Computed values

WPtCu in P4/nmm by MACE-MPA-0 (machine-learned potential) -> shear modulus (VRH average) 74.64 GPa, Young's modulus (Voigt–Reuss–Hill average) 198.9 GPa, elastic stiffness constant C11 369.4 GPa, elastic stiffness constant C12 151.1 GPa, elastic stiffness constant C13 142.2 GPa, elastic stiffness constant C33 228.5 GPa
CrFeNi8 in P4/n, 2 + 2 superlattice by GGA-PBEsol (remark: doubtful) -> magnetic moment 0.3 μ_B/atom